Simulation summary

Crystal	Symmetry	Theory	E_form [eV/atom]
monoclinic C34H28CaN2O8P2	C2	r2SCAN+rVV10	-0.35
orthorhombic Sr2Pd3Ge5	Ibam	r2SCAN	-0.64
monoclinic Ag4CuTe3Se8	C2/m	r2SCAN	-0.01
C4H9Br2NO2	P212121	r2SCAN+rVV10	-0.42
tetragonal Fr5PdO2Se	P4/mmm	r2SCAN+rVV10	-1.05
trigonal Sr3MnSn2O9	P-3m1	r2SCAN+U	-2.52
tetragonal Ir2Pt	I4/mmm	r2SCAN	0.05
monoclinic C14H8F6N2	P21/c	r2SCAN+rVV10	-0.42
hexagonal LiLaSi	P-62m	r2SCAN	-0.62
Y6In5Sn	Immm	r2SCAN	-0.60
orthorhombic SmAgAs2	Pnma	r2SCAN	-0.90
tetragonal SrIr4B4	P42/n	r2SCAN	-0.53
rhombohedral CuMgTi(PO4)3	R3c	r2SCAN	-2.38
tetragonal La2Y4Ge3O2	I4/mmm	r2SCAN	-1.79
Ru6Cu3Sb8	P-3m1	r2SCAN	-0.17
Th(TeO3)2	P21/c	r2SCAN	-2.13
tetragonal BaCaBi	I4/mmm	r2SCAN+rVV10	-1.05
InOF	Fddd	r2SCAN	-2.30
tetragonal Sr2GdRuO6	I4/m	r2SCAN	-2.67
Pd3Cu4Au2	C2/m	r2SCAN	-0.12
orthorhombic VW3Mo4	Pmmm	r2SCAN	-0.06
YNiIr2Al4	R-3m	r2SCAN	-0.81
La6RhPd3	P21/c	r2SCAN	-0.64
orthorhombic GdZn3	Cmcm	r2SCAN	-0.37
orthorhombic Rb2MgBr3Cl	Immm	r2SCAN+rVV10	-2.00
Cs2RbInO3	C2/m	r2SCAN+rVV10	-1.59
C9H10N3O9Sm	P-1	r2SCAN+rVV10	-0.88
Lu5Tl3	P63/mcm	r2SCAN	-0.36
orthorhombic lithium hydroxide chloride	Pnma	r2SCAN	-1.82
triclinic Mg2In3Ga2	P-1	r2SCAN	-0.05
triclinic C13H10N2O8	P-1	r2SCAN+rVV10	-0.54
orthorhombic KSr2NpO5	Immm	r2SCAN	-2.98